{"formula": "Pd₄Ni", "sg": "Fmmm, no. 69", "xc": "GGA-PBEsol", "volume [Å³/atom]": 13.8}
{"formula": "Ag₂Al₂STeSe₂", "sg": "C2, no. 5", "case": "biaxial ε∥ = +1%, (001) plane", "xc": "B1WC", "theoretical band gap [eV]": 2.17}
{"formula": "HfTaO₄", "sg": "I4₁md, no. 109", "case": "keeping the HfVO₄ lattice", "xc": "HSE06 hybrid DFT", "remark": "doubtful: the run may have ended in a false, metastable or unconverged electronic or spin state", "theoretical band gap [eV]": 0.00}
{"formula": "CrB-type nickel monoboride", "case": "-4.5% strain along the [010] axis, no transverse cell relaxation", "xc": "MACE-MPA-0 (machine-learned potential)", "energy relative to the unstrained cell [meV/atom]": 28.93, "uniaxial stress, positive in tension [GPa]": -27.63}
{"formula": "Ta₃Sb₂", "sg": "R3̄m, no. 166", "case": "keeping the Sc₃Sb₂ lattice", "xc": "GGA-PBEsol", "remark": "without LO-TO splitting", "highest zone-center phonon frequency [cm-1]": 166}
{"formula": "ZnGeIn₄O₈", "sg": "R3m, no. 160", "xc": "SevenNet-l3i5 (machine-learned potential)", "remark": "without LO-TO splitting", "highest zone-center phonon frequency [cm-1]": 529}
{"formula": "Li₂TlAsI₆", "sg": "R3̄, no. 148", "case": "+2% uniaxial strain parallel to [0001]", "xc": "MACE-MPA-0 (machine-learned potential)", "volume [Å³/atom]": 40.2}
{"formula": "La4Pd2Zn2BC", "sg": "I4/mmm", "case": "-1.2% uniaxial strain along [100]", "xc": "r2SCAN meta-GGA", "lattice constant c [Å]": 8.069, "density [g/cm³]": 6.580, "mean distance to the nearest neighbour [Å]": 2.488, "shortest distance from B to its first shell of neighbours [Å]": 1.942, "longest distance from B to its first shell of neighbours [Å]": 1.942, "mean transverse strain [%]": 0.438}
{"formula": "Ba₂TiMnO₆", "sg": "Fm3̄m, no. 225", "case": "keeping the Ba₂ZrMnO₆ lattice", "xc": "GGA-PBEsol", "largest spin moment on one atom [μB]": 2.526}
{"formula": "Pb₅CdSe₆", "sg": "C2/m, no. 12", "xc": "GGA-PBEsol", "bulk modulus [GPa]": 55}
{"formula": "Cd₂MnS₃", "sg": "P6₃mc, no. 186", "xc": "PBEsol+SOC", "remark": "not the ground state", "largest spin moment on one atom [μB]": 4.335, "largest orbital moment on one atom, in size [μB]": 0.002}
{"formula": "Al₃BN₂P₂", "sg": "P4̄m2, no. 115", "case": "biaxial ε∥ = +2.4%, (001) plane", "xc": "PET-OMat-S+D3(BJ) (machine-learned potential)", "energy relative to the unstrained cell [meV/atom]": 8.595, "mean in-plane stress, positive in tension [GPa]": 4.401}
{"formula": "LaAgPt₂Al₂", "sg": "Cccm, no. 66", "xc": "PET-OMat-S (machine-learned potential)", "bulk modulus [GPa]": 118}
{"formula": "Zn₄SiGeO₈", "sg": "F4̄3m, no. 216", "xc": "r2SCAN meta-GGA", "lattice constant a [Å]": 8.237, "density [g/cm³]": 5.826, "mean distance to the nearest neighbour [Å]": 1.820}
{"formula": "Ta₂Si₃C₄Ge", "sg": "I4̄m2, no. 119", "case": "biaxial ε∥ = -4.5%, (110) plane", "xc": "r2SCAN meta-GGA", "remark": "without LO-TO splitting", "highest zone-center phonon frequency [cm-1]": 728}
{"formula": "MnNiTe4", "sg": "P2/m", "xc": "BEEF-vdW", "net magnetic moment [μB/atom]": 0.44}